GGA-PBEsol run on (001)-oriented orthorhombic MoW₂Si₆ surface (No. 21), 19.9 Å thick film finished: work function φ = 4.5 eV
SevenNet-0 (machine-learned potential) run on orthorhombic As₃N₅ (No. 44) finished: ΘD (elastic) = 468.0 K